a-Sb60Si9S24Te7 by r²SCAN+rVV10 (remark: a learned potential made the glass) → density 5.008 g/cm³, Young's modulus 27.6 GPa, mean coordination 2.88, mean bond length 2.689 Å, formation energy -0.104 eV/atom
amorphous 78SiO2-22La2O3 (mol%) by a learned potential → density 3.840 g/cm³, number density 67.13 atoms/nm³, mean coordination of the cations 5.105
a-Ge10Sb7Te70S13 by r²SCAN+rVV10 (remark: a learned potential made the glass) → density 5.303 g/cm³, Young's modulus 19.9 GPa, mean coordination 2.42, mean bond length 2.694 Å, formation energy 0.0226 eV/atom
amorphous 69.5TiO2-19.8Bi2O3-10.8ZrO2 (mol%) by r²SCAN+rVV10 (remark: a learned potential made the glass) → density 6.044 g/cm³, Young's modulus 94.0 GPa, mean coordination of the cations 5.85, mean bond length 2.105 Å, formation energy -2.77 eV/atom
amorphous 50ZnO-30SiO2-20GeO2 (mol%) by r²SCAN+rVV10 (remark: a learned potential made the glass) → density 4.052 g/cm³, Young's modulus 66.5 GPa, mean coordination of the cations 4.11, mean bond length 1.833 Å, formation energy -2.10 eV/atom
amorphous 43.5Bi2O3-30.4Ta2O5-26.1ZrO2 (mol%) by r²SCAN+rVV10 (remark: a learned potential made the glass) → density 7.790 g/cm³, Young's modulus 61.6 GPa, mean coordination of the cations 5.70, mean bond length 2.161 Å, formation energy -2.41 eV/atom
amorphous 62.1SiO2-24.1Y2O3-13.8B2O3 (mol%) by r²SCAN+rVV10 (remark: a learned potential made the glass) → density 3.516 g/cm³, Young's modulus 82.9 GPa, mean coordination of the cations 4.77, mean bond length 1.938 Å, formation energy -3.22 eV/atom
a-Si0.94Y0.06O0.788N0.788 by r²SCAN+rVV10 (remark: a learned potential made the glass) → density 2.972 g/cm³, Young's modulus 161 GPa, mean coordination of the cations 4.16, mean bond length 1.761 Å, formation energy -1.95 eV/atom
Co83Y17 metallic glass by r2SCAN meta-GGA (remark: a learned potential made the glass) → density 7.600 g/cm³, mean coordination 12.2, mean bond length 2.682 Å, formation energy 0.0302 eV/atom
amorphous 82.4ZnO-7In2O3-10.7SiO2 (mol%) by r²SCAN+rVV10 (remark: a learned potential made the glass) → density 5.320 g/cm³, Young's modulus 89.8 GPa, mean coordination of the cations 4.24, mean bond length 1.974 Å, formation energy -1.77 eV/atom
amorphous As25Sb25Se25Te25 by r²SCAN+rVV10 (remark: a learned potential made the glass) → density 5.414 g/cm³, Young's modulus 22.5 GPa, mean coordination 2.62, mean bond length 2.669 Å, formation energy -0.0217 eV/atom
a-As7Te54Se39 by r²SCAN+rVV10 (remark: a learned potential made the glass) → density 5.182 g/cm³, Young's modulus 16.9 GPa, mean coordination 2.22, mean bond length 2.630 Å, formation energy 0.0905 eV/atom
amorphous Sb36Ge24S40 by r²SCAN+rVV10 (remark: a learned potential made the glass) → density 4.462 g/cm³, Young's modulus 27.5 GPa, mean coordination 2.87, mean bond length 2.533 Å, formation energy -0.0902 eV/atom
a-Ge11Si6Te65S18 by r²SCAN+rVV10 (remark: a learned potential made the glass) → density 4.751 g/cm³, Young's modulus 15.5 GPa, mean coordination 2.45, mean bond length 2.578 Å, formation energy -0.0610 eV/atom
amorphous Si88B12 oxynitride with 25% N by r²SCAN+rVV10 (remark: a learned potential made the glass) → density 2.430 g/cm³, Young's modulus 101 GPa, mean coordination of the cations 3.86, mean bond length 1.638 Å, formation energy -2.34 eV/atom
amorphous 59SiO2-41MgO (mol%) by r²SCAN+rVV10 (remark: a learned potential made the glass) → density 2.655 g/cm³, Young's modulus 88.8 GPa, mean coordination of the cations 4.31, mean bond length 1.805 Å, formation energy -2.98 eV/atom
a-Sb31Se64S5 by r²SCAN+rVV10 (remark: a learned potential made the glass) → density 4.974 g/cm³, Young's modulus 18.7 GPa, mean bond length 2.589 Å, formation energy -0.115 eV/atom
amorphous Sb40As7S31Se22 by r²SCAN+rVV10 (remark: a learned potential made the glass) → density 4.695 g/cm³, Young's modulus 21.2 GPa, mean coordination 2.54, mean bond length 2.571 Å, formation energy -0.154 eV/atom
amorphous Sb40Ge10Se50 by r²SCAN+rVV10 (remark: a learned potential made the glass) → density 5.172 g/cm³, Young's modulus 19.5 GPa, mean coordination 2.68, mean bond length 2.637 Å, formation energy -0.125 eV/atom
amorphous La50Al35Si15 oxide by a learned potential → density 4.750 g/cm³, number density 68.01 atoms/nm³, mean coordination of the cations 5.594
Zr53Si33Nb9W5 metallic glass by r2SCAN meta-GGA (remark: a learned potential made the glass) → density 6.489 g/cm³, mean coordination 11.9, mean bond length 3.022 Å, formation energy -0.471 eV/atom
Zr64Co36 metallic glass by r2SCAN meta-GGA (remark: a learned potential made the glass) → density 7.232 g/cm³, mean coordination 12.4, mean bond length 2.974 Å, formation energy -0.0807 eV/atom
Ni61Au22B17 metallic glass by r2SCAN meta-GGA (remark: a learned potential made the glass) → density 11.61 g/cm³, mean coordination 11.5, mean bond length 2.482 Å, formation energy 0.0202 eV/atom
amorphous Zr50La30Hf20 oxide by r²SCAN+rVV10 (remark: a learned potential made the glass) → density 6.524 g/cm³, Young's modulus 114 GPa, mean coordination of the cations 6.60, mean bond length 2.248 Å, formation energy -3.73 eV/atom